Calculated properties

Calculations on chromium iron aluminum boride (CrFeAlB₂) (space group Amm2) with r2SCAN meta-GGA yield a partial DOS of Cr 3d states at E_F per eV and Cr atom of 0.42, a partial DOS of Fe 3d states at E_F per eV and Fe atom of 0.20, a partial DOS of Al 3p states at E_F per eV and Al atom of 0.053 and a partial DOS of B 2p states at E_F per eV and B atom of 0.027.
With r2SCAN meta-GGA, we obtain for intermetallic ScAgGa₂ (space group Pnma) a partial DOS of Sc 3d states at E_F per eV and Sc atom of 0.31, a partial DOS of Ag 4d states at E_F per eV and Ag atom of 0.017, a partial DOS of Ga 4s states at E_F per eV and Ga atom of 0.011 and a partial DOS of Ga 4p states at E_F per eV and Ga atom of 0.056.
With r2SCAN meta-GGA, we obtain for intermetallic BaInSn₆ (space group Amm2) a partial DOS of Ba 5d states at E_F per eV and Ba atom of 0.47, a partial DOS of In 5s states at E_F per eV and In atom of 0.13, a partial DOS of In 5p states at E_F per eV and In atom of 0.33, a partial DOS of Sn 5s states at E_F per eV and Sn atom of 0.066 and a partial DOS of Sn 5p states at E_F per eV and Sn atom of 0.34.
With r2SCAN meta-GGA, we obtain for intermetallic Sr₅Ga₉ (space group R3̄m) a partial DOS of Sr 4d states at E_F per eV and Sr atom of 0.29, a partial DOS of Ga 4s states at E_F per eV and Ga atom of 0.037 and a partial DOS of Ga 4p states at E_F per eV and Ga atom of 0.26.
With r2SCAN meta-GGA, we obtain for YbPb3 (space group Pm-3m) a partial DOS of Yb 5d states at E_F per eV and Yb atom of 0.22, a partial DOS of Yb 4f states at E_F per eV and Yb atom of 0.16, a partial DOS of Pb 6s states at E_F per eV and Pb atom of 0.023 and a partial DOS of Pb 6p states at E_F per eV and Pb atom of 0.20.
Calculations on intermetallic Y₄SnBi₃ (space group Pm3̄m) with r2SCAN+rVV10 yield a partial DOS of Y 4d states at E_F per eV and Y atom of 0.23, a partial DOS of Sn 5s states at E_F per eV and Sn atom of 0.007, a partial DOS of Sn 5p states at E_F per eV and Sn atom of 0.79, a partial DOS of Bi 6s states at E_F per eV and Bi atom of 0.002 and a partial DOS of Bi 6p states at E_F per eV and Bi atom of 0.15.
Calculations on Sr2Pd2Ga (space group Fdd2) with r2SCAN meta-GGA yield a partial DOS of Sr 4d states at E_F per eV and Sr atom of 0.39, a partial DOS of Pd 4d states at E_F per eV and Pd atom of 0.20, a partial DOS of Ga 4s states at E_F per eV and Ga atom of 0.031 and a partial DOS of Ga 4p states at E_F per eV and Ga atom of 1.06.
With r2SCAN meta-GGA, we obtain for yttrium cobalt silicide (Y₃Co₄Si₄) (space group Immm) a partial DOS of Y 4d states at E_F per eV and Y atom of 0.51, a partial DOS of Co 3d states at E_F per eV and Co atom of 0.60 and a partial DOS of Si 3p states at E_F per eV and Si atom of 0.30.
Calculations on intermetallic Pd₂PtAl (space group I4/mcm) with r2SCAN meta-GGA yield a partial DOS of Pd 4d states at E_F per eV and Pd atom of 0.54, a partial DOS of Pt 5d states at E_F per eV and Pt atom of 0.62 and a partial DOS of Al 3p states at E_F per eV and Al atom of 0.18.
Calculations on strontium nickel copper arsenide (Sr₂NiCu₃As₄) (space group P4̄m2) with r2SCAN meta-GGA yield a partial DOS of Sr 4d states at E_F per eV and Sr atom of 0.24, a partial DOS of Ni 3d states at E_F per eV and Ni atom of 1.19, a partial DOS of Cu 3d states at E_F per eV and Cu atom of 0.18, a partial DOS of As 4s states at E_F per eV and As atom of 0.036 and a partial DOS of As 4p states at E_F per eV and As atom of 0.50.
Calculations on intermetallic Mg₅Pd₆Sn (space group Cmmm) with r2SCAN meta-GGA yield a partial DOS of Pd 4d states at E_F per eV and Pd atom of 0.21, a partial DOS of Sn 5s states at E_F per eV and Sn atom of 0.095 and a partial DOS of Sn 5p states at E_F per eV and Sn atom of 0.61.
Calculations on intermetallic Cu₂Zn₂Ga (space group C2/m) with r2SCAN meta-GGA yield a partial DOS of Cu 3d states at E_F per eV and Cu atom of 0.079, a partial DOS of Zn 3d states at E_F per eV and Zn atom of 0.009, a partial DOS of Ga 4s states at E_F per eV and Ga atom of 0.099 and a partial DOS of Ga 4p states at E_F per eV and Ga atom of 0.34.
With r2SCAN+rVV10, we obtain for Y₆Bi₃As₂Te (space group C2/m) a partial DOS of Te 5p states at E_F per eV and Te atom of 0.048.
With r2SCAN meta-GGA, we obtain for Ag5Zn4Ga (space group P4/mmm) a partial DOS of Ag 4d states at E_F per eV and Ag atom of 0.036, a partial DOS of Zn 3d states at E_F per eV and Zn atom of 0.004, a partial DOS of Ga 4s states at E_F per eV and Ga atom of 0.12 and a partial DOS of Ga 4p states at E_F per eV and Ga atom of 0.32.
With r2SCAN+rVV10, we obtain for Sr2NiCuSb2 (space group P-6m2) a partial DOS of Sr 4d states at E_F per eV and Sr atom of 0.20, a partial DOS of Ni 3d states at E_F per eV and Ni atom of 1.45, a partial DOS of Cu 3d states at E_F per eV and Cu atom of 0.091, a partial DOS of Sb 5s states at E_F per eV and Sb atom of 0.010 and a partial DOS of Sb 5p states at E_F per eV and Sb atom of 0.40.
With r2SCAN meta-GGA, we obtain for intermetallic ScFeRh₂ (space group Fm3̄m) a partial DOS of Sc 3d states at E_F per eV and Sc atom of 0.25, a partial DOS of Fe 3d states at E_F per eV and Fe atom of 0.72 and a partial DOS of Rh 4d states at E_F per eV and Rh atom of 0.29.
Calculations on La₃SbTe₂ (space group P3̄m1) with r2SCAN+rVV10 yield a partial DOS of La 5d states at E_F per eV and La atom of 0.75, a partial DOS of La 4f states at E_F per eV and La atom of 0.16, a partial DOS of Sb 5s states at E_F per eV and Sb atom of 0.002, a partial DOS of Sb 5p states at E_F per eV and Sb atom of 0.083, a partial DOS of Te 5s states at E_F per eV and Te atom of 0.004 and a partial DOS of Te 5p states at E_F per eV and Te atom of 0.065.
With r2SCAN meta-GGA, we obtain for intermetallic Y₃Au₂Zn₉ (space group Immm) a partial DOS of Y 4d states at E_F per eV and Y atom of 1.03, a partial DOS of Au 5d states at E_F per eV and Au atom of 0.065 and a partial DOS of Zn 3d states at E_F per eV and Zn atom of 0.009.